Computed values

HSE run on hexagonal Ge₃Si₃N₈ in P-6, neutral native N interstitial, 28-atom supercell finished: calculated HOMO-LUMO energy gap ΔEHL = 2.452 eV, net spin magnetic moment per cell = 1 μ_B, maximum local spin moment = 0.365 μ_B
GGA-PBEsol run on Ga2Al2AsSb3 in Pm, Pb substituting for Al (next to 1 As and 3 Sb), 12.5% Pb finished: calculated HOMO-LUMO energy gap ΔEHL = 0.000 eV